First-principles data

At the r2SCAN level, LiBa2B5O10 (P21/m) shows an electron Fröhlich parameter α<sub>e</sub> of 3.79, a conduction-band polaron binding energy of 204 meV, a polaron effective mass m*<sub>p</sub> (electron) of 1.9 m0, a hole Fröhlich coupling constant of 8.67 and an average LO phonon energy of 51 meV.